orthorhombic Mg₂Cd₂ZnS₅ (Imm2, no. 44) by r²SCAN -> a-axis length 4.016 Å, lattice parameter b 4.017 Å, c-axis lattice parameter 28.55 Å, ρ 3.599 g cm⁻³, mean distance to the closest neighbouring atom 2.438 Å
Y3NbO7 (Pnma) by MACE-MPA-0+D3(BJ) (machine-learned potential) -> average volume per atom 13.4 Å3/atom
tetragonal IrAl₈ (I4/mmm, no. 139) by r²SCAN -> average volume per atom 15.2 Å3/atom
monoclinic RbTaP₂O₈ (C2/m, no. 12) by DD-RSH-CAM -> calculated minimum direct band gap 7.391 eV
TlI-type tin monosulfide by rev-vdW-DF2 -> photon energy at which the absorption coefficient reaches 10 μm⁻¹ 1.281 eV, 589 nm reflectivity 54.96 %, n(589 nm) 5.268, optical constant k at λ = 589 nm 2.739, n(193 nm) 0.944, optical constant k at λ = 193 nm 1.998; vs measured: SnS (orthorhombic): refractive index = 3.6 (single crystal, infrared, extrapolated to zero wavelength, excluding lattice and free-carrier parts, infrared reflection)
Pb3Be3S2Se4 (Cm), -0.75% uniaxial strain along [010] by GGA-PBEsol -> photon energy at which the absorption coefficient reaches 10 μm⁻¹ 1.798 eV, 589 nm reflectivity 33.57 %, n(589 nm) 3.634, optical constant k at λ = 589 nm 0.639, n(193 nm) 1.658, optical constant k at λ = 193 nm 2.071
tetragonal La₂Pt₄InPb₃ (P-4m2, no. 115), in the La₂Pt₄InSn₃ lattice by r²SCAN (remark: doubtful) -> electronic DOS in a window of about ±0.2 eV centered on the Fermi energy 0.483 states/eV per atom
tetragonal Sr₄Al₅La (P4/mmm, no. 123), in the Sr₄Mg₅La lattice by r²SCAN (remark: doubtful) -> electronic DOS in a window of about ±0.2 eV centered on the Fermi energy 0.615 states/eV per atom